First-principles data

formula; symmetry; method; result
NiCrF6; R-3; r2SCAN+U; "m* of holes parallel to the (001) plane 17 m_e; m*_h,∥c 12 m_e"
AsLuORu; P4/nmm; hybrid DFT (HSE06); calculated E_gap 0.00 eV
AgAu3Ba6; P2_1/m; DFT (r2SCAN); "nearest-neighbour Ba–Au distance 3.24 angstrom; nearest-neighbour Ba–Ag distance 3.52 angstrom"
CaSn2Bi; P4/mmm; r2SCAN+rVV10; "stiffness matrix element C11 65.5 GPa; stiffness matrix element C12 45.5 GPa; stiffness matrix element C13 41.5 GPa; stiffness matrix element C33 61.1 GPa; stiffness matrix element C44 14.9 GPa; stiffness matrix element C66 30.5 GPa"
VPd6Sn; P4/mmm; DFT (r2SCAN); bulk modulus K 174 GPa
Cl5In2Pr; Pnma; r2SCAN+rVV10 shifted to the HSE06 gap; "refractive index n_a at 589 nm 2.21; refractive index along the b axis at 589 nm 2.23; index of refraction for c-polarized light (589 nm) 2.19"
IrPtSb4; P2_1/c; DFT (r2SCAN); "unscreened plasma energy of the conduction electrons 3.29 eV; minimum unscreened plasma energy over polarizations 3.12 eV; ħω of the lowest plasmon 18.37 eV; fraction of incident sunlight absorbed by an opaque specimen 49 %; VLT (10 nm film) 16 %; spectral width of the hyperbolic regime 0.00 eV"
CaO12P4Tl2; I-4; DFT (r2SCAN); "m_e* (∥ ab) 2.5 m_e; electron mass parallel to the c-axis 0.69 m_e"